Computed values

* NiBaTe2O8 (space group R-3, No. 148), spins up-up-down: HLE16 net magnetic moment μ 0.1 Bohr magnetons per atom
* Mn2Mg2S3Se (space group R3m, No. 160), on the lattice of Mg2Cd2S3Se: PBEsol net magnetic moment μ 1.2 Bohr magnetons per atom
* CuRb2BrCl2I (space group Amm2, No. 38): revTPSS (remark: not the ground state; doubtful: the run may have ended in a false, metastable or unconverged electronic or spin state) net magnetic moment μ 0.0 Bohr magnetons per atom
* PtCo2Fe4Mn (space group I4/mmm, No. 139): r²SCAN net magnetic moment μ 2.4 Bohr magnetons per atom
* Ti2MnSe4 (space group C2/m, No. 12), spins up-up-down: HSE06 net magnetic moment μ 0.1 Bohr magnetons per atom
* GaCrCo2O6 (space group R3, No. 146): HSE03 net magnetic moment μ 0.3 Bohr magnetons per atom
* MnFeZn2 (space group I4/mmm), at 3 GPa: HSE06 net magnetic moment μ 1.7 Bohr magnetons per atom
* B2 FeCo (space group Pm-3m, No. 221), +1.5% biaxial strain in the (110) plane: LDA+SOC net magnetic moment μ 2.2 Bohr magnetons per atom [observed: unstrained FeCo (CuZn type, Pm-3m): saturation moment per atom 2.35 μB (0 K, ordered state)]
* HfNb3Co8Al4 (space group Pm-3m): rMS-RPBEl net magnetic moment μ 0.4 Bohr magnetons per atom
* Pt4Co4Ge (space group I4/mmm): HSE06 net magnetic moment μ 1.0 Bohr magnetons per atom
* MnCo7 (space group Fm-3m): WC net magnetic moment μ 1.5 Bohr magnetons per atom
* FePO (space group P2_1/c, No. 14): HSE06 net magnetic moment μ 0.3 Bohr magnetons per atom
* GdTe2 (space group P4/nmm): N12-SX net magnetic moment μ 2.3 Bohr magnetons per atom
* RuAuF6 (space group R-3): r²SCAN net magnetic moment μ 0.4 Bohr magnetons per atom
* Co3Ni2Ge (space group P-3m1, No. 164): SCAN net magnetic moment μ 1.0 Bohr magnetons per atom
* Co2B (dicobalt boride) (space group I4/mcm, No. 140): AM05 net magnetic moment μ 0.6 Bohr magnetons per atom [observed: saturation moment per atom 0.507 μB (Al2Cu type, bulk magnetic measurements)]
* Y2Ru2O7 (yttrium ruthenate) (space group Fd-3m, No. 227), -1.5% uniaxial strain along [001]: r²SCAN net magnetic moment μ 0.4 Bohr magnetons per atom
* ZnNiFe2C (space group P4/mmm, No. 123), spins up-up-down: rMS-RPBEl net magnetic moment μ 0.3 Bohr magnetons per atom
* Ag3Ni5 (space group Fmmm, No. 69), -3.6% uniaxial strain along [100]: PBEsol net magnetic moment μ 0.3 Bohr magnetons per atom
* MnCuCl3I (space group P1, No. 1): r2SCANh net magnetic moment μ 0.7 Bohr magnetons per atom
* MnAl (manganese aluminum) (space group Pm-3m, No. 221), spins tetrahedral: LDA net magnetic moment μ 0.0 Bohr magnetons per atom
* CuMnS2 (space group P63/mmc): PBEsol net magnetic moment μ 0.5 Bohr magnetons per atom
* Ni5Pd4CoFe (space group Cm, No. 8), -1.5% biaxial strain in the (001) plane: BEEF-vdW net magnetic moment μ 0.8 Bohr magnetons per atom
* NbCrSr2O6 (space group C2/m, No. 12), spins alternating (110) planes: mTASK net magnetic moment μ 0.0 Bohr magnetons per atom